Task: estimate the r2SCAN result for PtCu$_6$In [#187] (at 10 GPa).
Answer: N(E) within ~0.2 eV of E$_F$ 0.318 states/eV per atom

Q: What does MS1 give for Rb$_2$HgF$_6$ [#225] (-1.6% axial strain in the [001] direction) (remark: doubtful: the average over energy may be far from the value at the Fermi level itself, and can even change the other way)?
A: The N(E) within ~0.2 eV of E$_F$ is 0.947 states/eV per atom.

Q: What does r2SCAN give for IrCo$_2$RuSi$_4$ [#47]?
A: The N(E) within ~0.2 eV of E$_F$ is 0.370 states/eV per atom.

Q: What does PBEsol give for ReIr8 [I4/mmm]?
A: The N(E) within ~0.2 eV of E$_F$ is 0.728 states/eV per atom, the modulus of rigidity (Hill average) is 247.7 GPa, the Young's modulus E in the Hill approximation is 612.7 GPa, the elastic modulus C$_{11}$ is 738.8 GPa, the elastic modulus C$_{12}$ is 163.2 GPa and the elastic modulus C$_{13}$ is 259.9 GPa.

Task: estimate the PBEsol result for GdMnRuGa2 [I-4m2].
Answer: N(E) within ~0.2 eV of E$_F$ 0.555 states/eV per atom, spin polarisation near the Fermi level -2.32 % and maximum local spin moment 6.935 Bohr magnetons

Task: estimate the PBEsol+U result for Gd$_3$Pt$_2$AuIn$_3$ [#189].
Answer: N(E) within ~0.2 eV of E$_F$ 0.549 states/eV per atom, spin polarisation near the Fermi level -17.82 % and maximum local spin moment 6.925 Bohr magnetons

Q: What does LDA give for Ca$_2$Au$_2$AsSb [#156]?
A: The N(E) within ~0.2 eV of E$_F$ is 0.127 states/eV per atom.

Q: What does PBEsol give for TiMoN [#109] (uniaxial ε_[110] = +2%, ε$_⊥$ = 0)?
A: The N(E) within ~0.2 eV of E$_F$ is 0.878 states/eV per atom, the energy relative to the unstrained structure is 5.893 meV/atom and the σ (uniaxial, tension positive) is 7.939 GPa.

Task: estimate the r2SCAN result for CeRuAsO [#129].
Answer: N(E) within ~0.2 eV of E$_F$ 0.603 states/eV per atom, spin polarisation near the Fermi level 63.84 %, modulus of rigidity (Hill average) 56.64 GPa, Young's modulus E in the Hill approximation 144.2 GPa, elastic modulus C$_{11}$ 220.7 GPa and elastic modulus C$_{12}$ 93.31 GPa

Task: estimate the PBEsol result for TiPdGeSi [Pmn21] (on the lattice of TiNiGeSi).
Answer: N(E) within ~0.2 eV of E$_F$ 0.345 states/eV per atom

Q: What does r2SCAN+rVV10 give for Zr$_2$PbB [#166]?
A: The N(E) within ~0.2 eV of E$_F$ is 0.288 states/eV per atom and the ⟨v$_F$⟩ is 6.443 10⁵ m/s.

Q: What does MS2 give for Cr$_4$Mo$_3$ [#12] ((001) biaxial strain, ε = +2.25%)?
A: The N(E) within ~0.2 eV of E$_F$ is 0.702 states/eV per atom, the energy relative to the unstrained structure is 19.13 meV/atom and the mean in-plane normal stress in the tension-positive convention is 10.12 GPa.

Q: What does LDA give for intermetallic CeNi2In [Fm-3m] (cell parameters taken from CeAu2In)?
A: The N(E) within ~0.2 eV of E$_F$ is 1.751 states/eV per atom, the ⟨v$_F$⟩ is 2.167 10⁵ m/s and the maximum local spin moment is 0.000 Bohr magnetons.

Task: estimate the PBEsol result for Hf$_2$Ti$_2$N [#65].
Answer: N(E) within ~0.2 eV of E$_F$ 0.723 states/eV per atom

Task: estimate the HISS result for Au$_3$Cu$_7$ [#12].
Answer: N(E) within ~0.2 eV of E$_F$ 0.208 states/eV per atom

Q: What does r2SCAN+SOC give for Ir$_2$Ni [#164]?
A: The N(E) within ~0.2 eV of E$_F$ is 1.223 states/eV per atom.